First-principles data

Task: estimate the r2SCAN result for CuSbS<sub>2</sub> [P3m1, #156].
Answer: magnetic moment 0.00 μB/atom

Q: What does r2SCAN give for Ba<sub>2</sub>AgWO<sub>6</sub> [I4/m, #87] (remark: the magnetic order is undecided)?
A: The magnetic moment is 0.07 μB/atom.

Task: estimate the HSE06 result for wurtsalt ZnZrN<sub>2</sub>.
Answer: magnetic moment 0.00 μB/atom

Q: What does r2SCAN give for UPt<sub>7</sub>Ag<sub>2</sub> [C2/m, #12]?
A: The magnetic moment is 0.00 μB/atom.

Q: What does r2SCAN give for Mg<sub>2</sub>PtO<sub>4</sub> [P4<sub>1</sub>22, #91]?
A: The magnetic moment is 0.00 μB/atom.

Task: estimate the r2SCAN result for Y<sub>2</sub>MgGeO<sub>6</sub> [P2<sub>1</sub>/c, #14].
Answer: magnetic moment 0.00 μB/atom

Q: What does r2SCAN+rVV10 give for ZnGeO<sub>3</sub> [Pbam, #55]?
A: The magnetic moment is 0.00 μB/atom.

Task: estimate the r2SCAN result for BaPd<sub>2</sub>P<sub>2</sub> [P4/mmm, #123].
Answer: magnetic moment 0.00 μB/atom